Simulation summary

Crystal & Symmetry & System & Method & Remark & Result \\
\hline
SnPtS4 & P2/m & sheet, 2 layers & PBE+D3(BJ) & - & cleavage energy 0.44 J/m^2 \\
KNbO3 & No. 38 & V_Nb⁰ center, supercell size: 30 atoms & DFT-r2SCAN & - & average outward relaxation of the first-neighbor shell around the defect -0.235 Å; maximum host-atom displacement 1.547 Å \\
CuPt-ordered GaAlAs2 & R3m & (11-20) surface, 8.1 Å film & MS2 & - & E_vac − E_CBM 4.09 eV \\
Hf2ZrC3 & No. 164 & V_Zr⁰ center, supercell size: 24 atoms & optB88-vdW & - & average DOS within approximately ±0.4 eV of the Fermi level 0.299 states/eV per atom \\
SnF2 & P41212 & (001) surface, 10.6 Å film & DFT-PBE & - & calculated lowest direct bandgap 3.261 eV \\
Co2GaAl & P4/mmm & (110) surface, 8.0 Å film & DFT-PBEsol & - & surface energy γ 2.07 J/m^2 \\
ScInN2 & - & (010) film, about 8 Å thick ({110} on the underlying cubic axes) & DFT-PBE & doubtful & work function Φ 4.22 eV \\
hexagonal diamond (C) & - & (10-11) surface plane, H-terminated 6.8 Å slab & PBEsol+D3 & doubtful: it includes the strain energy of another functional's geometry & surface energy referenced to the bulk and molecular H2 -0.878 J/m^2 \\